crystal & symmetry & system & method & remark & result \\
\hline
2H-WSe$_2$ (space group P63/mmc) with As replacing 1% of the Se atoms (3.2×10²⁰ cm⁻³) & - & bulk layered crystal, periodic array of neutral dopants, at the undoped r2SCAN+rVV10 lattice, no spin-orbit coupling & r2SCAN on r2SCAN+rVV10 geometries & the same calculation in HSE06 missed its lab check & theoretical change in the gap between the host-like VBM and CBM on doping -0.028 eV \\
amorphous phase of In-Ga-Zn-O with 1:3:6 cation stoichiometry & - & O atom (bonded to 1 In, 1 Ga and 1 Zn; 3.81 Å from the defect) at interstitial H (charge -1; as H on metal; nearest metals Ga at 1.6 Å, In at 2.4 Å, Zn at 2.9 Å, Ga at 2.9 Å and Ga at 3.0 Å) & r²SCAN & not checked against measurements; a learned potential made the glass; usually not the lowest form at this charge; without the cell's charged background, about 0.2 eV higher per unit of positive charge; with the core hole its sign may differ & ΔE$_B$(O 1s, initial state) with respect to the pristine-film O average -0.49 eV; initial-state O 1s core-level shift (CLS) from the same atom's binding energy in the pristine structure 0.02 eV \\
amorphous InGaZnO$_4$ with a low mass density of 5.53 g cm⁻³ & - & In atom (bonded to 5 O at 2.09 to 2.21 Å), defect-free, quenched sample 7 & LAK on r2SCAN geometries & such values missed their lab check, which had only other elements; a learned potential made the glass & C_Q (e²qQ/h) of ¹¹⁵In -126 MHz \\
gaseous Mo(NtBu)2H & - & name: bis(tert-butylimido)hydridomolybdenum & r2SCAN-D4//ωB97X-D3(BJ) & not checked against measurements; a ground state's spin is unsure & adiabatic electron affinity 1.22 eV; anion vertical detachment energy 1.73 eV \\
tetragonal SrZn$_2$Ge$_2$ & I4/mmm & r2SCAN structure & r2SCAN with spin–orbit coupling & - & (ρ₀λ)_a, constant mean free path 27.3 ×10⁻¹⁶ Ω m²; resistivity–mean free path product for transport along c, constant-λ approximation 39.5 ×10⁻¹⁶ Ω m²; ρ$_{0λ}$ from the directionally averaged conductivity in the constant-mean-free-path approximation 30.5 ×10⁻¹⁶ Ω m² \\
monoclinic HfO$_2$ & P2$_1$/c & calcium incorporated on the hafnium sublattice (CaHf), charge -2 & HSE & - & on-site spring constant k$_{min}$ of calcium in the most compliant direction 12.4 eV/Å²; on-site IFC of Ca (intermediate axis) 14.7 eV/Å²; on-site force constant of Ca along the stiffest direction 15.9 eV/Å² \\
α-quartz SiO2 & P3221 & As on Si's site, net spin 0 μB at charge +1 and 1 μB at charge 0 & HISS & one charge is never the lowest (negative U) & ΔQ (+1/0) 5.35 amu^½ Å; maximum ionic displacement between the +1 and 0 charge states 0.56 Å \\
bcc W(100) roughened by 0.25 monolayer of its own atoms on random lattice sites & - & mean of 2 samples, 161 Å² surface cell & r²SCAN & not checked against measurements; the bare face reconstructs in this cell & fraction of reflected electrons with conserved in-plane wavevector 0.44; interband reflection probability of electrons 0.41 \\
the reaction cyclo[C(CH2CH3)CH2CH2CH2CH2]* → cyclo[C(CH2CH3)CH2CH2CH2CH]* + H* on Ru(10-15) & - & - & harmonic transition-state theory on rev-vdW-DF2 & this method missed its lab check on barriers & log10(k$_1$/s⁻¹), forward step, T = 200 °C 13.0; log10(k$_1$/s⁻¹), forward step, T = 300 °C 13.1; log10(k$_1$/s⁻¹), forward step, T = 400 °C 13.1; log₁₀(k_−1/s⁻¹), reverse step, per site with θ = 1 for each reacting adsorbate, T = 300 °C 5.5 \\
isolated neutral Li–Ge atom pair & - & lowest electronic state found, relative to the separate atoms & scalar-relativistic PBE0 & not checked against measurements & V(r = 0.3 Å) 794.4 eV; V(r = 0.35 Å) 552.1 eV; V(r = 0.4 Å) 401.1 eV; V(r = 0.45 Å) 300.1 eV; V(r = 0.5 Å) 227.6 eV; V(r = 0.6 Å) 132.8 eV \\
MnP-type NiSi with P substituted on Si sites at the (110) twin boundary & - & one solute atom per 0.68 nm² & GGA-PBEsol & not checked against measurements & E$_{seg}$,min (from a substitutional site in bulk NiSi, negative if bound) -0.07 eV \\
a single Mn adatom on Cu(100) & - & - & transition-state theory on r2SCAN+rVV10 & this method missed its lab check on barriers; the prefactor is assumed, and may be tenfold off & adatom-surface atom exchange rate per path at 25 °C 3.1e-05 s⁻¹; adatom-surface atom exchange rate per path at 100 °C 0.081 s⁻¹; adatom-surface atom exchange rate per path at 250 °C 650 s⁻¹; adatom-surface atom exchange rate per path at 400 °C 94000 s⁻¹ \\